DFT results

compound, case, method, remark, result
polar o-phase (Pca21) ZrO2 (001) film with 6 layers of metal ions and vacuum on both sides, "c-axis polarization, per 27 Å² cell: 1 extra NH2⁻ on the positive side, 1 extra H⁺ on the negative side", r2SCAN+rVV10, not checked against measurements, "distance between cation planes 1 and 2, counting from the positively polarised side 2.424 Å; distance between cation planes 2 and 3, counting from the positively polarised side 2.521 Å; distance between cation planes 3 and 4, counting from the positively polarised side 2.525 Å; distance between cation planes 4 and 5, counting from the positively polarised side 2.552 Å; distance between cation planes 5 and 6, counting from the positively polarised side 2.509 Å"
"free-standing HfO2 slab (parent phase: monoclinic P21/c, orientation: (011), cation layers: 8)", 1 HCl adsorbed on each surface per 37 Å² cell, r2SCAN+rVV10, not checked against measurements, "cation interlayer distance d_1,2, counted from the surface and averaged over the two sides of the slab 1.400 Å; cation interlayer distance d_2,3, counted from the surface and averaged over the two sides of the slab 2.198 Å; cation interlayer distance d_3,4, counted from the surface and averaged over the two sides of the slab 1.504 Å; cation interlayer distance d_4,5, counted from the surface and averaged over the two sides of the slab 2.159 Å"
(010)-oriented freestanding β-Ga2O3 (C2/m) film 10 cation layers thick, "Miller indices referred to a 12.2 × 3.0 × 5.8 Å cell, 7 H2O adsorbed per 69 Å² surface cell on each side", r2SCAN+rVV10, not checked against measurements, "cation interlayer distance d_1,2, counted from the surface and averaged over the two sides of the slab 1.551 Å; cation interlayer distance d_2,3, counted from the surface and averaged over the two sides of the slab 1.507 Å; cation interlayer distance d_3,4, counted from the surface and averaged over the two sides of the slab 1.529 Å; cation interlayer distance d_4,5, counted from the surface and averaged over the two sides of the slab 1.511 Å; cation interlayer distance d_5,6, counted from the surface and averaged over the two sides of the slab 1.526 Å"
a free-standing (001) film of 16 cation layers cut from rutile (P42/mnm) GeO2, bare, r2SCAN+rVV10, not checked against measurements, "cation interlayer distance d_1,2, counted from the surface and averaged over the two sides of the slab 1.058 Å; cation interlayer distance d_2,3, counted from the surface and averaged over the two sides of the slab 1.683 Å; cation interlayer distance d_3,4, counted from the surface and averaged over the two sides of the slab 1.320 Å; cation interlayer distance d_4,5, counted from the surface and averaged over the two sides of the slab 1.508 Å; cation interlayer distance d_5,6, counted from the surface and averaged over the two sides of the slab 1.400 Å; cation interlayer distance d_6,7, counted from the surface and averaged over the two sides of the slab 1.461 Å"
"free-standing Hf0.5Zr0.5O2 slab (parent phase: monoclinic P21/c, orientation: (101), cation layers: 5)", "Hf/Zr/Hf/Zr plane sequence, bare faces", r2SCAN+rVV10, not checked against measurements, "cation interlayer distance d_1,2, counted from the higher-vacuum-level face 1.357 Å; cation interlayer distance d_2,3, counted from the higher-vacuum-level face 1.861 Å; cation interlayer distance d_3,4, counted from the higher-vacuum-level face 2.059 Å; cation interlayer distance d_4,5, counted from the higher-vacuum-level face 1.149 Å"
suspended 2-cation-layer-thick TiO2 membrane cut parallel to the (112) plane of anatase (I41/amd), clean surface, r2SCAN+rVV10, "not checked against measurements; the film left that phase as it relaxed, and what it became depends on the search", "cation interlayer distance d_1,2, counted from the surface and averaged over the two sides of the slab 1.884 Å"
"freestanding (10-10)-oriented film of wurtzite AlN (P63mc, 6 cation layers thick)", "(2×1) cell, 3 H2O(ads)/31 Å² on each side", r2SCAN+rVV10, not checked against measurements, "cation interlayer distance d_1,2, counted from the surface and averaged over the two sides of the slab 2.700 Å; cation interlayer distance d_2,3, counted from the surface and averaged over the two sides of the slab 2.688 Å; cation interlayer distance d_3,4, counted from the surface and averaged over the two sides of the slab 2.687 Å"
"freestanding (10-10)-oriented film of wurtzite ZnO (P63mc, 4 cation layers thick)", clean surface, r2SCAN+rVV10, not checked against measurements, "cation interlayer distance d_1,2, counted from the surface and averaged over the two sides of the slab 2.697 Å; cation interlayer distance d_2,3, counted from the surface and averaged over the two sides of the slab 2.768 Å"
freestanding SnO2 thin film with (110) surfaces and 3 cation layers derived from the orthorhombic α-PbO2-type structure (Pbcn), "pristine surface, indexed using lattice parameters 4.7, 5.7 and 5.2 Å", r2SCAN+rVV10, not checked against measurements, "cation interlayer distance d_1,2, counted from the surface and averaged over the two sides of the slab 3.612 Å"